Within r²SCAN+rVV10, NiRu₂Sc₃ [Cmmm] is found to have an energy of formation of -0.60 eV per atom.
Within r2SCAN, AlF₆LiRb₂ [Fm3̄m] (remark: without LO-TO splitting) is found to have a top optical phonon of 544 cm⁻¹.
Within r2SCAN, GaIn₃O₆ [Cmc2₁] (under 12 GPa pressure) (remark: without LO-TO splitting) is found to have a top optical phonon of 731 cm⁻¹.
AsAtS [P2₁/m] was studied in PBEsol (remark: doubtful), where its static permittivity equals 98.5.